With r²SCAN linear response, we obtain for Li3FeN2 (Ia-3, no. 206) (transition: Néel) a Néel temperature in the mean-field approximation (linear response) of 2137 K and a θCW (linear response) of -1861 K. Calculations on Fe2O3 (Pmma) (transition: Néel) with r²SCAN+U linear response yield a Néel temperature in the mean-field approximation (linear response) of 1122 K and a θCW (linear response) of -1003 K. Experimentally, Fe2O3 (hematite, R-3c) has a Curie-Weiss temperature of -2000 K.